| Crystal | Space group | Method | Formation enthalpy [eV atom⁻¹] | expt. |
|---|---|---|---|---|
| CaCl2-type Br2Ca | - | r2SCAN+rVV10 | -2.30 | formation enthalpy -2.36 eV/atom (single crystal, 298.15 K, solution calorimetry) |
| CsKP2Pd | Cmcm | r2SCAN+rVV10 | -0.67 | - |